First-principles data

At the r²SCAN level, tetragonal Ge2 Mn2 Th1 (space group I4/mmm, No. 139) shows an electrons per atom (filled shells, Th 6d) of 3.0, a band centre from the Fermi level (filled shells, Th 6d) of -2.68 eV, an electrons per atom (filled shells, Th 5f) of 0.5, a band centre from the Fermi level (filled shells, Th 5f) of -1.79 eV, an electrons per atom (filled shells, Mn 3d) of 5.6 and a band centre from the Fermi level (filled shells, Mn 3d) of -3.10 eV.

According to r²SCAN, cubic C1 Ga2 N1 Sc6 (space group Fm-3m, No. 225) has an electrons per atom (filled shells, C 2p) of 3.5, a band centre from the Fermi level (filled shells, C 2p) of -2.83 eV, an electrons per atom (filled shells, N 2p) of 4.3 and a band centre from the Fermi level (filled shells, N 2p) of -4.52 eV.

According to r²SCAN, RbZn2(BO3)Cl2 (space group R32) has an electrons per atom (filled shells, O 2p) of 5.2, a band centre from the valence band top (filled shells, O 2p) of -3.03 eV, an electrons per atom (filled shells, Cl 3p) of 5.7 and a band centre from the valence band top (filled shells, Cl 3p) of -1.33 eV.

At the r²SCAN level, CaYPd2P2 (space group P-3m1) shows an electrons per atom (filled shells, Y 4d) of 2.0, a band centre from the Fermi level (filled shells, Y 4d) of -2.95 eV, an electrons per atom (filled shells, Pd 4d) of 9.3, a band centre from the Fermi level (filled shells, Pd 4d) of -3.47 eV, an electrons per atom (filled shells, P 3p) of 4.1 and a band centre from the Fermi level (filled shells, P 3p) of -3.23 eV.

According to r²SCAN, monoclinic Ba2 Ga3 Zn1 (space group Cm, No. 8) has an electrons per atom (filled shells, Ga 4p) of 2.7 and a band centre from the Fermi level (filled shells, Ga 4p) of -1.93 eV.

At the r2SCAN+U level, orthorhombic Cr1 Ga1 Ni1 O4 (space group Imma, No. 74) shows an electrons per atom (filled shells, Cr 3d) of 4.1, a band centre from the valence band top (filled shells, Cr 3d) of -2.58 eV, an electrons per atom (filled shells, O 2p) of 5.1 and a band centre from the valence band top (filled shells, O 2p) of -3.92 eV.

According to r2SCAN+rVV10, monoclinic C2H7ClN4S (space group P2_1/c, No. 14) has an electrons per atom (filled shells, S 3p) of 4.4, a band centre from the valence band top (filled shells, S 3p) of -1.44 eV, an electrons per atom (filled shells, Cl 3p) of 5.7 and a band centre from the valence band top (filled shells, Cl 3p) of -1.75 eV.

At the r²SCAN level, rhombohedral Ca1 Cu4 Ge2 (space group R-3m, No. 166) shows an electrons per atom (filled shells, Cu 3d) of 9.7, a band centre from the Fermi level (filled shells, Cu 3d) of -3.28 eV, an electrons per atom (filled shells, Ge 4s) of 1.6, a band centre from the Fermi level (filled shells, Ge 4s) of -8.76 eV, an electrons per atom (filled shells, Ge 4p) of 3.7 and a band centre from the Fermi level (filled shells, Ge 4p) of -2.99 eV.

According to r2SCAN+rVV10, KGdPo2 (space group R-3m) has an electrons per atom (filled shells, K 3p) of 6.0, a band centre from the valence band top (filled shells, K 3p) of -14.12 eV, an electrons per atom (filled shells, Gd 5d) of 1.8, a band centre from the valence band top (filled shells, Gd 5d) of -2.16 eV, an electrons per atom (filled shells, Gd 4f) of 7.1 and a band centre from the valence band top (filled shells, Gd 4f) of -5.45 eV.

According to r²SCAN, Ba2GaAl7 (space group P-4m2) has an electrons per atom (filled shells, Al 3p) of 2.3 and a band centre from the Fermi level (filled shells, Al 3p) of -2.94 eV.

According to r2SCAN+rVV10, rhombohedral Ba1 Ga2 Sb2 (space group R-3m, No. 166) has an electrons per atom (filled shells, Ba 5p) of 6.0, a band centre from the Fermi level (filled shells, Ba 5p) of -14.45 eV, an electrons per atom (filled shells, Ga 4s) of 1.2, a band centre from the Fermi level (filled shells, Ga 4s) of -7.16 eV, an electrons per atom (filled shells, Ga 4p) of 2.0 and an electrons per atom (filled shells, Sb 5s) of 1.5.

At the r²SCAN level, orthorhombic Au1 P3 Pr2 (space group Pnma, No. 62) shows an electrons per atom (filled shells, Pr 5d) of 2.1, a band centre from the Fermi level (filled shells, Pr 5d) of -3.37 eV, an electrons per atom (filled shells, Au 5d) of 9.5, a band centre from the Fermi level (filled shells, Au 5d) of -5.34 eV, an electrons per atom (filled shells, P 3p) of 3.8 and a band centre from the Fermi level (filled shells, P 3p) of -3.42 eV.

According to r²SCAN, rhombohedral F6 Li1 Pd1 (space group R-3, No. 148) has an electrons per atom (filled shells, Pd 4d) of 7.3, a band centre from the Fermi level (filled shells, Pd 4d) of -4.29 eV, an electrons per atom (filled shells, F 2p) of 5.5 and a band centre from the Fermi level (filled shells, F 2p) of -2.39 eV.

According to r2SCAN+rVV10, triclinic Ga2 Ge1 Ra1 Se6 (space group P1, No. 1) has an electrons per atom (filled shells, Ga 4s) of 1.0, a band centre from the valence band top (filled shells, Ga 4s) of -7.01 eV, an electrons per atom (filled shells, Ga 4p) of 1.8, an electrons per atom (filled shells, Ge 4s) of 1.3, a band centre from the valence band top (filled shells, Ge 4s) of -9.38 eV and an electrons per atom (filled shells, Ge 4p) of 2.3.

According to r²SCAN, orthorhombic La1 Ni4 Sn1 (space group Cmmm, No. 65) has an electrons per atom (filled shells, La 5d) of 2.5, a band centre from the Fermi level (filled shells, La 5d) of -2.76 eV, an electrons per atom (filled shells, La 4f) of 0.2, a band centre from the Fermi level (filled shells, La 4f) of -1.82 eV, an electrons per atom (filled shells, Ni 3d) of 8.9 and a band centre from the Fermi level (filled shells, Ni 3d) of -1.81 eV.

At the r²SCAN level, Ca2NiCoN2 (space group P42/mnm) shows an electrons per atom (filled shells, Ni 3d) of 8.7, a band centre from the Fermi level (filled shells, Ni 3d) of -2.06 eV, an electrons per atom (filled shells, Co 3d) of 7.7, a band centre from the Fermi level (filled shells, Co 3d) of -2.14 eV, an electrons per atom (filled shells, N 2p) of 4.5 and a band centre from the Fermi level (filled shells, N 2p) of -4.24 eV.